First-principles data

HSE06 run on Li2CrVS4 (C2/m) finished: calculated E_gap = 1.67 eV
r2SCAN+rVV10 shifted to the HSE06 gap run on C₇H₅NO₅ (P1̄, triclinic) finished: E_onset (direct absorption, α = 1/μm) = 3.49 eV, calculated blueshift of the absorption onset from the bandgap = 0.02 eV, E_onset (direct absorption, α = 10/μm) = 3.54 eV, α at 589 nm (direct transitions only) = 0.00 per μm, ideal solar cell efficiency η (thickness L = 0.5 μm, direct absorption) = 1.3 %
r²SCAN run on ZrPd₈In₂ (C2/m, monoclinic) finished: shortest Pd–In bond length = 2.71 Å, shortest Zr–Pd bond length = 2.76 Å, nearest-neighbour Pd–Pd distance = 2.77 Å
r2SCAN+rVV10 run on C₁₂H₁₁Cl₃N₃Ru (P1̄, triclinic) finished: electron DOS effective mass = 11 m_0, CB effective density of states at room temperature = 9.5e+20 cm⁻³, energy difference from the first conduction band to the next with the same spin = 0.00 eV, opposite-spin CB edge relative to the overall CB minimum = 1.11 eV, hole mass = 14 m_0, valence-band density-of-states effective mass = 7.0 m_0